With r²SCAN, we obtain for alpha-titanium(III) oxide (partner: Ag(111)) a W_adh with Ag(111) (DFT, r²SCAN) of 1.39 J m-2, a r2SCAN wetting ratio with Ag(111) of 0.77 and an interfacial energy with Ag(111) (r2SCAN) of 1.35 J m-2.
Calculations on PbY2HfTa2O12 (space group P2/c) (partner: Ag(111)) with r²SCAN yield a W_adh with Ag(111) (DFT, r²SCAN) of 1.18 J m-2, a r2SCAN wetting ratio with Ag(111) of 0.66 and an interfacial energy with Ag(111) (r2SCAN) of 0.50 J m-2.
With r²SCAN, we obtain for Ca2PbHfO6 (space group P21/m, #11) (partner: Ag(111)) a W_adh with Ag(111) (DFT, r²SCAN) of 1.09 J m-2.
With r²SCAN, we obtain for Ca2MgTeO6 (space group P21/c) (partner: Ag(111)) a W_adh with Ag(111) (DFT, r²SCAN) of 0.62 J m-2.
Calculations on scandium oxide (space group R-3c, #167) (partner: Ag(111)) with r²SCAN yield a W_adh with Ag(111) (DFT, r²SCAN) of 0.56 J m-2, a r2SCAN wetting ratio with Ag(111) of 0.31 and an interfacial energy with Ag(111) (r2SCAN) of 1.69 J m-2.